{"formula": "(11-20) rhombohedral ordered Ga0.5Al0.5Sb surface", "sg": "R3m, #160", "case": "13.2 Å thick layer", "xc": "PBEsol+D3", "remark": "doubtful: it includes the strain energy of another functional's geometry", "γ_surf [J/m²]": 0.76}
{"formula": "AlBN2", "case": "(11-20)-oriented film, ca. 7 Å thick", "xc": "GGA-PBE", "ionization potential [eV]": 4.96}
{"formula": "Ba2BiTaO6", "sg": "C2/m", "case": "(010) surface, 9.0 Å film", "xc": "GGA-PBEsol", "electron affinity (EA) [eV]": 3.58}
{"formula": "cubic ordered Cs0.25K0.75Cl", "sg": "Pm-3m, #221", "case": "neutral potassium-on-cesium antisite, vs. pure elements, 32 atoms/cell", "xc": "r²SCAN", "remark": "doubtful: it includes the strain energy of another functional's geometry", "E_form [eV]": -0.26}